Simulation summary

| Compound | Theory | Remark | Relative energy vs. the Cmcm polymorph [meV atom⁻¹] |
|---|---|---|---|
| rocksalt SnSe | MACE-MPA-0 (machine-learned potential) | doubtful: it includes the strain energy of another functional's geometry | -6.43 |